Calculated properties

The (001) surface of WAl [P4/nmm] was studied in r²SCAN, where its surface energy equals 1.31 J/m2.

Pb$_{3}$SnS$_{4}$ [Pm$\bar{3}$m] was studied in r2SCAN+rVV10, where its shear modulus equals 33 GPa and its Young's modulus equals 83 GPa.

Within r2SCAN+U, Rb$_{16}$Fe$_{15}$PtF$_{48}$ [Fmmm] is found to have a magnetic moment of 0.03 μB/atom.

trirutile-type MgTa$_{2}$O$_{6}$ was studied in DD-r2SCANH with spin-orbit coupling, where its excess of the least direct gap over the band gap by DD-r2SCANH equals 0.04 eV.

Within r2SCAN+rVV10, ZnTiN2 [Pna21] is found to have a shear modulus of 60 GPa and a Young's modulus of 161 GPa.

The (021) surface of Rh$_{3}$Te$_{2}$ [Cmcm] was studied in r²SCAN, where its surface energy equals 0.89 J/m2.

The (0001) surface of Fe8Al [R-3] was studied in r²SCAN, where its work function equals 4.09 eV.

Interstitial H in BaSn$_{2}$S$_{3}$ [P2$_{1}$/m] was studied in r2SCAN+rVV10, against HSE06's band edges, where its defect's deepest level, from the nearer band edge equals 0.81 eV, its defect's donor level, below the conduction-band bottom equals 0.81 eV, its defect's acceptor level, above the valence-band top equals 1.04 eV and its formation energy of interstitial H⁺ at the valence-band top equals 0.61 eV.

ZnAlON [Pmn21] was studied in the study of doping limits (r2SCAN, against HSE06's band edges), where its p-type doping limit above the valence-band top equals 2.05 eV.

ilmenite-type MnSnO$_{3}$ was studied in r2SCAN+U, where its density equals 6.08 g/cm³ and its energy above competing phases equals 1 meV/atom.

Within r²SCAN, the (010) surface of TaIr$_{8}$As$_{23}$ [Pm] (remark: may be polar) is found to have a surface energy of 1.11 J/m2.

Y$_{4}$C$_{2}$I$_{5}$ [C2/m] was studied in r2SCAN+rVV10, where its formation energy equals -1.26 eV/atom.